DFT-PBEsol predicts that Mn3In (P-6m2) (remark: doubtful) has a magnetization M of 1.0 μ_B/atom. Experimentally, Mn3In (gamma-brass (D8_2) type, I-43m) has a saturation moment per atom of 0.038 μB (77 K). DFT-PBE gives CoPd(10-10) surface (R-3m) (4.6 Å thick) a magnetization M of 1.1 μ_B/atom. DFT-PBE gives CsCrAsPTe7 (P1) (remark: doubtful: the run may have ended in a false, metastable or unconverged electronic or spin state) a magnetization M of 0.1 μ_B/atom. rSCAN gives a (0001) film of FeCo2 (about 12 Å thick ({111} on the underlying cubic axes)) a magnetization M of 2.1 μ_B/atom. RPBE predicts that CoCu(11-20) surface (P-6m2) (8.6 Å thick) has a magnetization M of 0.8 μ_B/atom. rev-vdW-DF2 gives B2 HfCo(110) surface (Pm-3m) (8.8 Å thick) (remark: not the ground state) a magnetization M of 0.0 μ_B/atom. DFT-PBEsol predicts that the (110) surface of CoPdNi (I4mm) (9.2 Å film) has a magnetization M of 1.0 μ_B/atom. DFT-PBE predicts that Ni5Ag2 (C2/m) has a magnetization M of 0.4 μ_B/atom. DFT-PBEsol gives L21 Co2NiGe(110) surface (5.9 Å thick) a magnetization M of 0.6 μ_B/atom. DFT-r2SCAN gives RuCoGeSi (P21) a magnetization M of 0.3 μ_B/atom. DFT (LDA) gives Co2Pd(11-20) surface (P-3m1) (6.4 Å thick) a magnetization M of 1.3 μ_B/atom. vdW-DF-C09 predicts that PtNi2 (Immm) has a magnetization M of 0.5 μ_B/atom. DFT-PBE gives La2NiS4(100) surface (I4/mmm) (4.7 Å thick) a magnetization M of 0.1 μ_B/atom. DFT-HSE06 predicts that Hf3VN4 (Cmmm) has a magnetization M of 0.2 μ_B/atom. revPBE predicts that a (110) thin film of MnGa (approximately 9 Å thick, {100} in cubic notation, with tin replacing the outermost gallium) has a magnetization M of 1.3 μ_B/atom. DFT-PBE gives β-cobalt metal(110) surface (4.9 Å thick) a magnetization M of 1.7 μ_B/atom. HSEsol gives AsPV2O8 (Amm2) a magnetization M of 0.3 μ_B/atom. DFT-r2SCAN predicts that cerium hexaboride(111) surface (Pm-3m) (4.7 Å thick) has a magnetization M of 0.1 μ_B/atom. DFT-PBEsol gives ZrMn2 Laves phase a magnetization M of 0.3 μ_B/atom. r2SCAN+rVV10 gives TiWNi2(110) surface (P4/mmm) (3.7 Å thick) a magnetization M of 0.0 μ_B/atom. DFT-r2SCAN gives MgCoO2(100) surface (Pmn21) (8.2 Å thick) (remark: not the ground state) a magnetization M of 0.8 μ_B/atom. DFT (LDA) predicts that alpha-elemental iron has a magnetization M of 2.1 μ_B/atom. Experimentally, it has a saturation moment per atom of 2.22 μB (from saturation magnetisation). DFT-HSE06 predicts that Hf2TaNbTi4O16 (Imm2) has a magnetization M of 0.1 μ_B/atom. DFT-PBE gives BaNbMnAs2(100) surface (I-4m2) (8.0 Å thick) a magnetization M of 0.4 μ_B/atom. DFT-PBE gives Co3Fe2Pt (Pmm2) a magnetization M of 1.7 μ_B/atom. DFT-PBEsol gives hexagonal Mn3Ga (P63/mmc) (remark: not the ground state; doubtful: the run may have ended in a false, metastable or unconverged electronic or spin state) a magnetization M of 0.8 μ_B/atom. When it is measured, the saturation moment per atom is 0.015 μB (Ni3Sn type (D0_19), 0 K, from saturation magnetization). DFT-PBE gives Cr3S4-type FeTi2S4 a magnetization M of 0.3 μ_B/atom. DFT-PBE gives L10 PtFe(110) surface (P4/mmm) (9.5 Å thick) a magnetization M of 1.7 μ_B/atom. DFT-PBEsol predicts that the (100) surface of RuFe2 (Fmmm) (4.3 Å film) has a magnetization M of 1.9 μ_B/atom. DFT-PBE gives L10 FeNi(110) surface (3.5 Å thick) a magnetization M of 1.8 μ_B/atom. DFT-r2SCAN predicts that CoPt(001) surface (P2/m) (19.4 Å thick) has a magnetization M of 1.2 μ_B/atom. rev-vdW-DF2 predicts that a free-standing 2D crystal of CdCl2-type nickelous chloride (1 monolayer) has a magnetization M of 0.7 μ_B/atom.